First-principles data

Crystal; Symmetry; Case; Theory; Remark; γ_surf [J/m^2]
C40 NbSi2; P6_422; (0001) facet, 6.6 Å slab; PET-OMat-S (machine-learned potential); -; 1.88
InGaAlAs3; P3m1; (11-20) facet, 4.2 Å slab; r²SCAN; -; 0.54
Mg3ZnO4; I4/mmm; (100) facet, 10.7 Å slab; rigid-ion Morse (force field); -; 1.08
Sc2InGaO6; P-3m1; (10-10) facet, 11.7 Å slab; WC; doubtful: it includes the strain energy of another functional's geometry; 0.87